Simulation summary

- monoclinic RuNiSi2 (space group P21), (001) face, 13.7 Å thick layer: PBE (remark: doubtful: it includes the strain energy of another functional's geometry) surface energy 1.82 J/m²
- hexagonal CaMg14Nb (space group P-6m2): PBEsol density of states within about 0.4 eV of the Fermi level 0.592 states/eV per atom
- orthorhombic Ti2CN (space group Pmmn), (001) face, 6.0 Å thick layer: PBE work function 3.84 eV
- tetragonal Hf3Si2 (space group P4/mbm): SevenNet-0 (machine-learned potential) volume 18.2 Å³ per atom